Calculations on NbNaAs2O7 (space group P1) with DFT-r2SCAN yield a principal EFG component V_zz at the Na site of -1.41 ×10²¹ V/m², a Na quadrupolar asymmetry parameter η_Q of 0.89, a modulus of the sodium nuclear quadrupole coupling e²Qq/h of 3.56 MHz, a highest Na NQR frequency of 2.00 MHz, a principal EFG component V_zz at the Nb site of 7.26 ×10²¹ V/m² and a Nb quadrupolar asymmetry parameter η_Q of 0.62.

Calculations on Na2TlAsCl6 (space group R3) with r2SCAN+rVV10 yield an E_f of -1.40 eV/atom.

Calculations on the cesium rubidium zinc fluoride Cs3RbZn2F9 (space group P-3m1) with DFT-r2SCAN yield a shortest Zn–F bond length of 1.94 angstrom, a shortest Rb–F bond length of 2.63 angstrom and a shortest Cs–F bond length of 3.02 angstrom.

Calculations on SrMgNi4 intermetallic (space group F-43m) with DFT-r2SCAN yield a magnetic moment per atom of 0.24 Bohr magnetons per atom.